DFT results

| formula | system | method | result |
|---|---|---|---|
| bare zinc-blende ZnS(110) | etch step CH2F2(g) → CH2F (on 1 S) + F (on 1 Zn) (CH2F2 breaking its C-F bond), 1.22 nm² cell | r2SCAN+rVV10 | r(F-C) at the TS, bond broken 2.01 Å; lower bound on ν‡, the imaginary frequency at the saddle point 381 cm^-1 |
| bare GaAs(110) | etch step CH2F2(g) → CH2F (on 1 As) + F (on 1 Ga) (CH2F2 breaking its C-F bond), 1.35 nm² cell | r2SCAN+rVV10 | scissile F–C bond length in the transition structure 1.87 Å; ν_imag(TS) (lower bound) 438 cm^-1 |